Calculated properties

formula; case; theory; remark; k_L (300 K, defect conc. 1e21 cm⁻³) [W/m·K]
3C-SiC; C-site Mo, charge +2, Mo relaxed off the site, no free-carrier scattering; HSE06 (partly with r2SCAN force constants) + T-matrix and Boltzmann transport; "the same calculation in r2SCAN missed its lab check on dopants that give free carriers; the defect's scattering is probably a little low; may not be converged in the phonon mesh; rough, as it's largely extrapolated to long waves; from a small supercell, whose images affect the defect strongly"; 52.2